Computed values

Ba3Ca2Si2N6 in C2/c, N vacancy, site 8f at 0.06 0.45 0.37; r2SCAN with HSE06 band edges; ZPL of the conduction-band-to-defect transition (initial charge state +2) 1.72 eV; lattice relaxation energy for electron capture by the +2 charge state 0.68 eV; ⟨ħω⟩ (e⁻ capture, initial q = +2) 54 meV; lower limit of the Huang-Rhys parameter for electron capture at q = +2 12.6; classical CC-diagram barrier to nonradiative electron trapping by a defect of charge +2 0.40 eV; emission maximum assuming radiative electron capture by a center of charge +2 1.04 eV